DFT results

r²SCAN with HSE06 band edges gives a Si vacancy defect in monoclinic Cd<sub>2</sub>Si<sub>2</sub>AsP<sub>3</sub> (space group No. 5) (remark: further charges may be stable) an emission width at 300 K (electron capture at charge +1) of 0.40 eV.
r²SCAN+rVV10 predicts that the (101) surface of δ-GeS2 (space group I41/acd) (ending in S over Ge, S, S, GeS and S) has an outer atoms move out from slab middle (S) of 0.00 Å.